(101) face of alpha-cristobalite SiO2 carrying 4.9 hydroxyls per square nanometre as single silanols, surface O atom (bonded to H and Si, and to Ti of the adsorbate; 0.1 Å above the adsorbate-free surface's top heavy atom; one of 2 alike) beside intact adsorbed TiF4, coverage 0.61 per nm²
functional: HSE06 ΔSCF on r2SCAN+rVV10 geometries
remark: its lab check passed, but had no case like this
O 1s core ionization energy (relative to the vacuum level of the surface with no adsorbate, calibrated using one experimental peak): 539.50 eV
XPS chemical shift of O 1s from the substrate component: 1.55 eV

amorphous Al2O3 with a surface OH density of 7.2 nm⁻², surface O atom (bonded to 3 Al; accepting an H bond from O; 2.9 Å below the adsorbate-free surface's top heavy atom) beside intact adsorbed SiCl4, coverage 0.90 per nm²
functional: HSE06 ΔSCF on r2SCAN+rVV10 geometries
remark: its lab check passed, but had no case like this; one small patch, and a learned potential made the glass; the surface is metastable, as it has a lower form; a bond of the surface opens
O 1s core ionization energy (relative to the vacuum level of the surface with no adsorbate, calibrated using one experimental peak): 535.89 eV
XPS chemical shift of O 1s from the substrate component: -0.10 eV